Computed values

monoclinic HfO₂ [No. 14], (001) surface, slab thickness = 7.8 Å; DFT-LDA (remark: doubtful: the cells may differ in a second way, such as a distortion that only some of them made, so their differences needn't come from the stated change); ionization energy 7.5 eV
anatase TiO₂ [No. 141], (110) surface, slab thickness = 6.7 Å; LDA+U; ionization energy 6.7 eV [experiment: TiO2 (anatase, I41/amd): ionisation energy 7.3 eV (valence band maximum relative to vacuum)]
diamond-cubic Ge, (001) surface, hydrogen-terminated film, 17.1 Å thick; r²SCAN+D3(BJ); ionization energy 4.6 eV
orthorhombic tridymite (SiO₂) [No. 20], (110) surface, slab thickness = 13.2 Å; PBE+D3(BJ); ionization energy 6.6 eV [experiment: SiO2 (amorphous): ionisation energy 9.4 eV]
1T-HfS₂ [No. 164], 2D sheet, 5L; rev-vdW-DF2; ionization energy 6.4 eV
Cs2GeCl6 [Fm-3m], (111) surface, 11.8 Å film; PW91; ionization energy 6.6 eV
In₂GaSbAs₂ [No. 156], (112̄0) surface, slab thickness = 8.8 Å; DFT (PBE); ionization energy 4.8 eV
ordered Sn₀.₅Ge₀.₅Sb₂Te₄ [No. 12], 2D sheet, 2L; DFT-LDA; ionization energy 4.7 eV
layered hexagonal AlN [No. 194], (0001) surface, slab thickness = 8.4 Å; DFT (PBEsol); ionization energy 5.5 eV [experiment: AlN (P63mc): ionisation energy 9.5 eV (air-exposed epitaxial film, unchanged after sputter and anneal, synchrotron ARUPS)]
ZrS₂, 2D sheet; DFT-LDA; ionization energy 6.5 eV
GeO₂, (001) surface slab, roughly 9 angstroms thick; r2SCAN meta-GGA; ionization energy 8.4 eV
chalcopyrite MgSiN₂, (110) surface, slab thickness = 9.8 Å; DFT-LDA; ionization energy 5.5 eV